| Formula | Space group | System | Method | Donor ionisation energy E_C − E_D calculated with HSE06 [eV] | HSE06-calculated depth ΔE of the deepest defect level from the closer of E_c and E_v [eV] |
|---|---|---|---|---|---|
| Mg2Al2Se3S2 | No. 164 | vanadium on the Mg site | the study of a defect in HSE06 (with r2SCAN+rVV10's lattice and size correction) | 1.65 | 0.79 |
| Pb8Zr5Ti3O24 | No. 6 | point defect Li_i | the study of a defect in HSE06 (in r2SCAN's lattice) | 0.60 | 0.60 |